r2SCAN run on NaV3O5 in Cmcm finished: volume per atom = 10.1 Å³ per atom
r²SCAN+rVV10 run on SnN2O6 in P21 finished: volume per atom = 12.3 Å³ per atom
r²SCAN+rVV10 run on Bi1 Pa2 S6 in C2/m, (100) surface finished: ionization potential = 4.90 eV
PBE0 run on Sr2CaHf3(BO3)6 in R3 finished: formation energy per atom = -3.08 eV/atom